Calculated properties

With B2GP-PLYP-D3(BJ)//ωB97X-D3(BJ), we obtain for the gas-phase ion-pair dissociation e⁻ + SnH$_3$(NCO) → SnH$_2$(NCO)⁺ + H⁻ + e⁻ (remark: not checked against measurements) a thermochemical threshold energy at 0 K of 10.32 eV. With scalar-relativistic CCSD(T), we obtain for the Tl–Tl pair (neutral atoms, isolated) (lowest electronic state found, relative to the separated-atom limit) (remark: not checked against measurements) an interaction energy (0.9 Å apart) of 662.1 eV, an interaction energy (1 Å apart) of 418.9 eV and an interaction energy (1.1 Å apart) of 271.1 eV.